| crystal | symmetry | case | functional | remark | result |
|---|---|---|---|---|---|
| bare C54-TiSi2(001) | - | Al atom (bonded to O and 2 C, and to Si and 2 Ti of the surface) of intact adsorbed AlMe2(OiPr), coverage 0.64 per nm² | r2SCAN on r2SCAN+rVV10 geometries | the thin slab distorts; the surface is metastable, as it has a lower form; a bond of the surface opens | Bader charge of Al (ground state) 2.19 e; Bader charge of Al (with the core hole, counting its charge) 1.61 e; adsorbate's gain of Bader electrons with the core hole (which overstates the charge transfer) 1.25 |
| (001) facet of SnF4 | - | reaction Sn(acac)2* + F* + Sn(acac)2(g) → Sn(acac)3* + SnF(acac)(g) at a top Sn atom (originally bonded to 6 F), 1.65 nm² surface cell | r2SCAN+rVV10 | not checked against measurements; a state may be metastable; crowded by its periodic images | reaction energy of the ligand's uptake 0.41 eV |
| F atom elimination from SiHFI2 upon gas-phase electron capture to leave the SiHI2⁻ anion | - | - | ωB97M-V//ωB97X-D3(BJ) | not checked against measurements | thermochemical threshold energy at 0 K 3.46 eV |
| alpha-quartz silica | - | Mg in an interstitial position, lowest-energy structure on the migration pathway | r²SCAN | not checked against measurements | relaxation volume (charge +2, Fermi level at the valence band top) 3.2 Å³; relaxation volume (charge +2, Fermi level at the conduction band bottom) 33.0 Å³ |
| second transition state for Hf–O bond cleavage by aqueous Cl⁻ in the HfO2 cluster model Hf(OH)3-OHf(OH)3 | - | 3 further explicit waters, etchant at 1 mol/L, a path on which the metal first binds the new group; at this point: Hf-O breaks | B3LYP-D4/C-PCM | - | Hf-O distance (bond to the leaving group) 3.177 Å; magnitude of the imaginary frequency 81 cm-1 |
| a (110) superlattice of rock-salt SrO and BaO | - | 2 and 1 cation planes in turn, stress-free, space group Immm, pseudocubic axes a ≤ b, single domain at 0 K and fixed strain | r2SCAN+rVV10 with PBEsol's Born charges and ε∞ | not checked against measurements | permittivity between fields of ±1 MV/cm (normal to the layers) 23.8; polarization induced by 1 MV/cm (normal to the layers) 2.02 μC/cm²; energy density stored at 1 MV/cm (normal to the layers) 1.01 J/cm³ |
| Ba3Ir4Ge16 | I4/mmm | r2SCAN structure | LAK + Boltzmann transport with a constant relaxation time | the same calculation in r2SCAN missed its lab check on Hall coefficients for a constant mean free path; a component's sign depends on the scattering that is assumed | ordinary weak-field Hall coefficient at 295 K (negative if electron-like) (field along a) 4.83 ×10⁻¹⁰ m³/C; ordinary weak-field Hall coefficient at 295 K (negative if electron-like) (field along c) 0.661 ×10⁻¹⁰ m³/C; ordinary weak-field Hall coefficient at 295 K (negative if electron-like) (averaged over directions) 3.44 ×10⁻¹⁰ m³/C |
| InAs (F-43m) with Zn on 1.56% of the In sites (2.8×10²⁰ cm⁻³) | - | periodic array of neutral dopants, at the undoped r2SCAN+rVV10 lattice, no spin-orbit coupling | TASK on r2SCAN geometries | not checked against measurements | dopant scattering potential for holes (rms matrix element times cell volume, between states 0.45 Å⁻¹ apart and 0.17 eV from the band edge) 37 eV Å³ |